Simulation summary

- B<sub>2</sub>Mn<sub>2</sub>TiV in Fmm2, strained +4.5% in shear between [010] and [100]: SevenNet-l3i5 (machine-learned potential) strain energy E<sub>s</sub> 10.95 meV/atom, stress in shear 7.748 GPa
- Ag<sub>6</sub>CrGeS<sub>8</sub> in Pm, (010) biaxial strain, ε = +1%: PBEsol strain energy E<sub>s</sub> 1.011 meV/atom, average in-plane stress (tensile positive) 0.774 GPa
- Co<sub>3</sub>NiSi<sub>8</sub> in Pmmm, [001] axis strained by +3%, remaining dimensions unchanged: SevenNet-l3i5 (machine-learned potential) strain energy E<sub>s</sub> 8.372 meV/atom, stress along the uniaxial loading direction (positive for tension) 6.726 GPa
- CoFe<sub>2</sub>Ni in Pmmm, -0.5% [010] uniaxial strain: LDA (remark: doubtful) strain energy E<sub>s</sub> 0.116 meV/atom, stress along the uniaxial loading direction (positive for tension) -1.091 GPa
- Ca<sub>2</sub>MnO<sub>8</sub>Ti<sub>2</sub> in C2/m, (001)-plane biaxial strain: +2%, cell clamped out of plane: PET-OMat-S (machine-learned potential) strain energy E<sub>s</sub> 8.108 meV/atom, average in-plane stress (tensile positive) 5.027 GPa
- Se<sub>4</sub>SnZr, isolated sheet, -1.5% equibiaxial in-plane strain: PBEsol strain energy E<sub>s</sub> 4.579 meV/atom, mean normal membrane stress (tension positive) -1.200 N/m
- As<sub>2</sub>AuBaIn in P3m1, +3% [0001] uniaxial strain: rev-vdW-DF2 strain energy E<sub>s</sub> 4.395 meV/atom, stress along the uniaxial loading direction (positive for tension) 1.724 GPa
- AsBiF<sub>12</sub>Li<sub>2</sub> in P-1, (001) biaxial strain, ε = +1.6%: SevenNet-l3i5 (machine-learned potential) strain energy E<sub>s</sub> 0.820 meV/atom, average in-plane stress (tensile positive) 0.572 GPa
- TiHfCN in R3m, +0.75% shear strain between [1-100] and [0001]: PET-OMAD-S (machine-learned potential) strain energy E<sub>s</sub> 0.380 meV/atom, stress in shear 1.478 GPa
- TiO2 in P3221, +2.4% biaxial strain in the (11-20) plane, other dimensions held: GFN1-xTB (tight binding) strain energy E<sub>s</sub> 8.080 meV/atom, average in-plane stress (tensile positive) 3.050 GPa
- Ge<sub>3</sub>Si<sub>2</sub>Sn<sub>7</sub> in P3m1, -0.8% [1-100] uniaxial strain: PBE strain energy E<sub>s</sub> 0.084 meV/atom, stress along the uniaxial loading direction (positive for tension) -0.159 GPa
- Al<sub>2</sub>MgO<sub>6</sub>Sn in P-3m1, (0001) biaxial strain, ε = -1%: MACE-MPA-0+D3(BJ) (machine-learned potential) strain energy E<sub>s</sub> 2.495 meV/atom, average in-plane stress (tensile positive) -3.681 GPa
- MgCd2ZnSe4 in I-4, +2.4% biaxial strain in the (001) plane: PET-OMat-S (machine-learned potential) strain energy E<sub>s</sub> 4.901 meV/atom, average in-plane stress (tensile positive) 1.170 GPa
- 6H-CdI2 in P-3m1, +1.5% biaxial strain in the (0001) plane: PBE+D3(BJ) strain energy E<sub>s</sub> 2.447 meV/atom, average in-plane stress (tensile positive) 0.728 GPa
- Au2Ag3In3 in Pmm2, -4.5% uniaxial strain along [100], other dimensions held: PBEsol (remark: doubtful) strain energy E<sub>s</sub> 16.42 meV/atom
- Fe<sub>2</sub>Ni<sub>9</sub>Pt in P4/mmm, (001)-plane biaxial strain: +3%, cell clamped out of plane: EAM (force field) strain energy E<sub>s</sub> 21.35 meV/atom, average in-plane stress (tensile positive) 9.286 GPa